Simulation summary

transition-state theory on optB88-vdW//r2SCAN+rVV10 (no better than guessing on published processes) predicts that the initial uptake of tetrakis(dimethylamido)hafnium after the inhibitor (dimethylamino)trimethylsilane (100 Pa; a full layer wherever it stays) on bare W(110) versus amorphous InGaZnO4 with 6.9 OH per nm² (precursor at 10 Pa) (remark: r2SCAN+rVV10 missed its lab check on sticking probabilities; first steps on ideal surfaces, not a film's selectivity; one patch of a glass that a learned potential made; the slab has a lower form; this approach missed its lab check on selectivity; uptake on InGaZnO4 is rough; uptake on W(110) may be too high) has a log10 of the uptake rate on W(110) over that on InGaZnO4 (150 °C) of 20.0, a log10 of the uptake rate on W(110) over that on InGaZnO4 (250 °C) of 15.9 and a log10 of the uptake rate on W(110) over that on InGaZnO4 (350 °C) of 13.2.